First-principles data

Within vdW-DF3-opt1, HfZrSe2Te2 (P-3m1) (+1% biaxial strain in the (0001) plane) is found to have a N(E) within ~0.2 eV of E_F of 0.257 states/eV per atom, a strain energy E_s of 1.538 meV/atom and an average in-plane stress (σ_xx + σ_yy)/2 (tensile > 0) of 1.011 GPa. Within HSE06, CsKPdI3Cl (#6) is found to have a calculated energy band gap of 2.0 eV.